DFT results

We ran DD-PBE0 on HSE06 geometries on Zn on Ge's site in rutile GeO2 (P42/mnm) (charge 0, spin 1, about Cs symmetry, nucleus: O with 3 Ge at 1.89 to 1.90 Å, 2.63 Å from the atom with the most spin, mean of 2 alike) and found that its a_iso(¹⁷O) is -1.94 MHz, its axial component of the ¹⁷O hyperfine tensor, (A∥ − A_iso)/2 is -2.84 MHz, its ¹⁷O quadrupole coupling constant is 7.61 MHz and its net unpaired spin inside the atomic Voronoi polyhedron is 0.030 electrons.

When Mg on Hf's site next to Ta on Hf's site in monoclinic HfO2 (P21/c) (charge 0, spin 1/2, about C1 symmetry, nucleus: O with 2 Hf at 1.99 to 2.06 Å and 1 Mg at 2.01 Å, 2.77 Å from the atom with the most spin) is calculated with DFT-HSE06 (remark: this charge is never the stable one), the a_iso(¹⁷O) is -5.24 MHz, the axial component of the ¹⁷O hyperfine tensor, (A∥ − A_iso)/2 is -4.18 MHz, the ¹⁷O quadrupole coupling constant is 0.73 MHz, the asymmetry of the EFG tensor is 0.19, the net unpaired spin inside the atomic Voronoi polyhedron is 0.022 electrons and the site-projected net spin of s character (PAW sphere) is 0.001 electrons.

When the point defect Bi_Ga in β-Ga2O3 (C2/m, No. 12) (charge +1, spin 1/2, on the Ga site with 6 O at a mean 2.00 Å, about Cs symmetry, nucleus: O with 2 Ga at 1.84 Å and 1 Bi at 2.14 Å, 2.14 Å from the atom with the most spin) is calculated with DD-PBE0 on HSE06 geometries, the a_iso(¹⁷O) is -97.2 MHz, the axial component of the ¹⁷O hyperfine tensor, (A∥ − A_iso)/2 is -19.5 MHz, the ¹⁷O quadrupole coupling constant is 6.84 MHz and the net unpaired spin inside the atomic Voronoi polyhedron is 0.116 electrons.

When the point defect P_O in c-In2O3 (charge +2, spin 1/2, about C1 symmetry, nucleus: O with 4 In at 2.13 to 2.24 Å, 3.55 Å from the atom with the most spin) is calculated with PBEsol on HSE06 geometries (remark: this charge is never the stable one), the a_iso(¹⁷O) is -9.04 MHz, the axial component of the ¹⁷O hyperfine tensor, (A∥ − A_iso)/2 is -5.45 MHz, the ¹⁷O quadrupole coupling constant is 1.47 MHz and the net unpaired spin inside the atomic Voronoi polyhedron is 0.038 electrons.

When Vac_O-Ti_Hf in HfSiO4 (I41/amd, No. 141) (charge -1, spin 1/2, about Cs symmetry, nucleus: O with 1 Si at 1.61 Å, 1 Ti at 2.11 Å and 1 Hf at 2.20 Å, 2.11 Å from the atom with the most spin) is calculated with DFT-HSE06, the a_iso(¹⁷O) is 5.08 MHz, the axial component of the ¹⁷O hyperfine tensor, (A∥ − A_iso)/2 is -1.73 MHz, the ¹⁷O quadrupole coupling constant is 3.10 MHz, the asymmetry of the EFG tensor is 0.86, the net unpaired spin inside the atomic Voronoi polyhedron is 0.016 electrons and the site-projected net spin of s character (PAW sphere) is -0.001 electrons.

We ran r²SCAN on HSE06 geometries on Nb_Zr-Mg_Zr in m-ZrO2 (charge -2, spin 1/2, about C1 symmetry, nucleus: O with 1 Nb at 2.01 Å and 2 Zr at 2.09 to 2.14 Å, 2.01 Å from the atom with the most spin) (remark: in a test radical the isotropic part was over 25% off the all-electron value) and found that its a_iso(¹⁷O) is 0.37 MHz and its axial component of the ¹⁷O hyperfine tensor, (A∥ − A_iso)/2 is -3.05 MHz.

When C on Al's site next to Ge on Al's site in alpha-Al2O3 (R-3c) (charge -1, spin 1/2, about C3 symmetry, nucleus: O with 3 Al at 1.84 to 1.93 Å and 1 Ge at 1.89 Å, 1.89 Å from the atom with the most spin, mean of 3 alike) is calculated with DFT-HSE06 (remark: this charge is never the stable one), the a_iso(¹⁷O) is -81.7 MHz, the axial component of the ¹⁷O hyperfine tensor, (A∥ − A_iso)/2 is -17.2 MHz, the ¹⁷O quadrupole coupling constant is 1.94 MHz, the asymmetry of the EFG tensor is 0.38, the net unpaired spin inside the atomic Voronoi polyhedron is 0.100 electrons and the site-projected net spin of s character (PAW sphere) is 0.009 electrons.

We ran r²SCAN on HSE06 geometries on Zn on Y's site in cubic Y2O3 (Ia-3) (charge +2, spin 3/2, on the Y site with 6 O at a mean 2.28 Å, about C3 symmetry, nucleus: O with 1 Zn at 1.94 Å and 3 Y at 2.30 to 2.36 Å, 2.91 Å from the atom with the most spin, mean of 3 alike) (remark: a lower, rearranged state exists; the ground state is unsure; in a test radical the isotropic part was over 25% off the all-electron value) and found that its a_iso(¹⁷O) is -2.84 MHz and its axial component of the ¹⁷O hyperfine tensor, (A∥ − A_iso)/2 is -3.16 MHz.

When Ge_Si-Ga_Si in α-quartz SiO2 (P3221, No. 154) (charge +1, spin 1, about C1 symmetry, nucleus: O with 1 Si at 1.70 Å and 1 Ga at 1.90 Å, 2.84 Å from the atom with the most spin) is calculated with DFT-HSE06, the a_iso(¹⁷O) is -24.5 MHz, the axial component of the ¹⁷O hyperfine tensor, (A∥ − A_iso)/2 is -60.0 MHz, the ¹⁷O quadrupole coupling constant is -12.3 MHz, the asymmetry of the EFG tensor is 0.68, the net unpaired spin inside the atomic Voronoi polyhedron is 0.792 electrons and the site-projected net spin of s character (PAW sphere) is 0.012 electrons.

When Ge on La's site next to Si on La's site in hexagonal La2O3 (P-3m1) (charge -1, spin 1/2, about C1 symmetry, nucleus: O with 1 Ge at 1.91 Å and 3 La at 2.42 to 2.50 Å, 1.91 Å from the atom with the most spin) is calculated with DD-PBE0 on HSE06 geometries (remark: this charge is never the stable one), the a_iso(¹⁷O) is -4.17 MHz, the axial component of the ¹⁷O hyperfine tensor, (A∥ − A_iso)/2 is -7.67 MHz, the ¹⁷O quadrupole coupling constant is -3.04 MHz and the net unpaired spin inside the atomic Voronoi polyhedron is 0.057 electrons.

We ran DFT-HSE06 on the point defect Ir_Sn in rutile SnO2 (P42/mnm, No. 136) (charge +1, spin 1, about D2h symmetry, nucleus: O with 1 Ir at 1.94 Å and 2 Sn at 2.15 Å, 1.94 Å from the atom with the most spin, mean of 2 alike) and found that its a_iso(¹⁷O) is -5.05 MHz, its axial component of the ¹⁷O hyperfine tensor, (A∥ − A_iso)/2 is -8.44 MHz, its ¹⁷O quadrupole coupling constant is 5.99 MHz, its asymmetry of the EFG tensor is 0.79, its net unpaired spin inside the atomic Voronoi polyhedron is 0.151 electrons and its site-projected net spin of s character (PAW sphere) is 0.002 electrons.

When a substitutional vanadium impurity at the Ti site in rutile TiO2 (charge 0, spin 1/2, about C2v symmetry, nucleus: O with 3 Ti at 1.91 to 2.02 Å, 4.62 Å from the atom with the most spin, mean of 4 alike) is calculated with DD-PBE0 on HSE06 geometries (remark: its structure isn't quite that of the measured centre), the a_iso(¹⁷O) is -0.31 MHz, the axial component of the ¹⁷O hyperfine tensor, (A∥ − A_iso)/2 is -0.21 MHz, the ¹⁷O quadrupole coupling constant is 1.41 MHz and the net unpaired spin inside the atomic Voronoi polyhedron is 0.000 electrons.

When Sr_Hf-N_O in ZrHfO4 (Pc, No. 7) (polar orthorhombic phase, Hf and Zr in alternate (001) planes, charge +2, spin 1/2, on the O site with 2 Hf and 1 Zr at a mean 2.11 Å, about C1 symmetry, nucleus: O with 2 Zr at 2.03 to 2.17 Å and 1 Hf at 2.14 Å, 2.59 Å from the atom with the most spin) is calculated with PBEsol on HSE06 geometries, the a_iso(¹⁷O) is -1.25 MHz, the axial component of the ¹⁷O hyperfine tensor, (A∥ − A_iso)/2 is -1.99 MHz, the ¹⁷O quadrupole coupling constant is 1.32 MHz and the net unpaired spin inside the atomic Voronoi polyhedron is 0.012 electrons.

When the point defect Mn_Mg in periclase (MgO) (charge +2, spin 3/2, about Oh symmetry, nucleus: O with 1 Mn at 1.93 Å and 5 Mg at 2.13 to 2.34 Å, 1.93 Å from the atom with the most spin, mean of 6 alike) is calculated with DD-PBE0 on HSE06 geometries, the a_iso(¹⁷O) is -0.26 MHz, the axial component of the ¹⁷O hyperfine tensor, (A∥ − A_iso)/2 is 3.84 MHz, the ¹⁷O quadrupole coupling constant is -4.63 MHz and the net unpaired spin inside the atomic Voronoi polyhedron is -0.013 electrons.

When Cu on Zn's site next to S on O's site in wurtzite ZnO (P63mc) (charge 0, spin 1/2, about Cs symmetry, nucleus: O with 3 Zn at 1.94 Å and 1 Cu at 2.12 Å, 2.12 Å from the atom with the most spin) is calculated with DD-PBE0 on HSE06 geometries (remark: rough, as it's sensitive to the k-mesh), the a_iso(¹⁷O) is 2.08 MHz and the axial component of the ¹⁷O hyperfine tensor, (A∥ − A_iso)/2 is -1.29 MHz.

When a substitutional vanadium impurity at the Ti site in tetragonal TiSrO3 (I4/mcm, No. 140) (charge 0, spin 1/2, about C1 symmetry, nucleus: O with 1 Ti at 1.89 Å, 1 V at 1.99 Å and 2 Sr at 2.68 to 2.74 Å, 1.99 Å from the atom with the most spin, mean of 2 alike) is calculated with PBEsol on HSE06 geometries (remark: some of the distortion may be the host's own), the a_iso(¹⁷O) is 3.61 MHz, the axial component of the ¹⁷O hyperfine tensor, (A∥ − A_iso)/2 is -1.62 MHz, the ¹⁷O quadrupole coupling constant is -1.48 MHz and the net unpaired spin inside the atomic Voronoi polyhedron is 0.011 electrons.